MgCd$_{3}$Zn$_{3}$Se$_{7}$ [R3m] by r2SCAN => lowest optical phonon at the zone centre (negative if imaginary) 21.90 cm⁻¹, mean lattice thermal conductivity at 300 K 5.114 W/(m K), lattice thermal conductivity across the c axis at 300 K 5.623 W/(m K), lattice thermal conductivity along the c axis at 300 K 4.096 W/(m K), mean lattice thermal conductivity at 300 K with a single isotope of each element 5.257 W/(m K)
MgCd4TeS4 [Imm2] by PET-OMat-S (machine-learned potential) => transverse speed of sound in a polycrystal 1.935 km/s, elastic Debye temperature 214.7 K
YAgGa [P-6m2] by PET-OMAD-S (machine-learned potential) => formation energy -0.55 eV per atom
WPd$_{4}$ [I4/m], in the WNi$_{4}$ lattice by PBEsol => phonon-limited resistivity at 300 K 9.1 μΩ cm
Pt$_{3}$Al [I4/mcm] by r2SCAN => volume 14.8 Å³ per atom
CaInFeF$_{6}$ [P312] by SevenNet-l3i5 (machine-learned potential) => lowest optical phonon at the zone centre (negative if imaginary) 47.13 cm⁻¹
SrIrZn [Imma] by PBEsol => density of states within about 0.2 eV of the Fermi level 0.704 states/eV per atom, shear modulus (Hill average) 36.40 GPa, Young's modulus (Hill average) 97.21 GPa, Drude plasma energy (mean over directions) 3.314 eV, resistivity times mean free path, ρλ (mean over directions) 18.03 10⁻¹⁶ Ω m², Poisson's ratio (Hill average) 0.335
ordered InP$_{0.5}$As$_{0.5}$ [P3m1], +2.4% biaxial strain in (0001), no Poisson relaxation by SevenNet-0 (machine-learned potential) => lowest optical phonon at the zone centre (negative if imaginary) 37.03 cm⁻¹